First-principles data

Compound & Symmetry & Case & Method & Electron effective mass m* [m0] \\
\hline
C$_{2}$H$_{6}$O$_{6}$ & No. 14 & at 1.5 GPa & LDA & 3.79 \\